DFT results

* Ba3AlN3 (barium aluminum nitride) (#2): r2SCAN modulus of rigidity (G) 19 GPa, E 49.4 GPa
* CaCeNb2O8 (calcium cerium niobium oxide) (#5): r2SCAN modulus of rigidity (G) 55.8 GPa, E 147 GPa
* Cd8SbAsP2I4 (#81): r2SCAN+rVV10 modulus of rigidity (G) 10 GPa, E 27 GPa
* La3BiO7 (Cmcm): r2SCAN modulus of rigidity (G) 65 GPa, E 167 GPa
* Hf6Fe16Ga7 (I4/mmm): r2SCAN modulus of rigidity (G) 50 GPa, E 134 GPa
* MoO (P42/mmc): r2SCAN+U modulus of rigidity (G) 28 GPa, E 79 GPa
* As2SeS2 (#12): r2SCAN+rVV10 modulus of rigidity (G) 17 GPa, E 41 GPa
* ScTa2S6 (scandium tantalum sulfide) (#12): r2SCAN+rVV10 modulus of rigidity (G) 29 GPa, E 71 GPa
* GaVO4 (P3121): r2SCAN modulus of rigidity (G) 15 GPa, E 34 GPa
* Zn2HfSnN4 (zinc hafnium tin nitride) (#7): PBEsol modulus of rigidity (G) 55 GPa, E 148 GPa
* Ba2La2Nd2Mg3HfTa2O18 (P21/c): r2SCAN modulus of rigidity (G) 83 GPa, E 209 GPa
* delta-NiIn: r2SCAN modulus of rigidity (G) 46 GPa, E 125 GPa
* Hf6CCl12 (#148): r2SCAN modulus of rigidity (G) 22 GPa, E 53 GPa
* Mg30CoTiO32 (magnesium cobalt titanium oxide) (#123): r2SCAN+U modulus of rigidity (G) 129 GPa, E 307 GPa
* La4Be5B11O27F (#1): r2SCAN+rVV10 modulus of rigidity (G) 122 GPa, E 295 GPa
* ScTiCuAl4Si (#25): PBEsol modulus of rigidity (G) 80 GPa, E 193 GPa
* SrHfSnS4 (Pnma): r2SCAN+rVV10 modulus of rigidity (G) 33 GPa, E 83 GPa
* CaMgB4 (P6/mmm): r2SCAN modulus of rigidity (G) 112 GPa, E 265 GPa
* α-ThSi2: r2SCAN modulus of rigidity (G) 44 GPa, E 117 GPa
* BaMn2OTe2 (#44): r2SCAN+rVV10 modulus of rigidity (G) 22 GPa, E 56 GPa
* CuV2O6 (copper vanadium oxide) (#2): r2SCAN+U modulus of rigidity (G) 28 GPa, E 68 GPa
* Tl2SeO3 (#147): r2SCAN+rVV10 modulus of rigidity (G) 5 GPa, E 15 GPa
* Cs-Pd compound Cs4Pd (#139): r2SCAN+rVV10 modulus of rigidity (G) 2 GPa, E 4 GPa
* Sr2AlRhO6 (strontium aluminum rhodium oxide) (#225): PBEsol modulus of rigidity (G) 102 GPa, E 258 GPa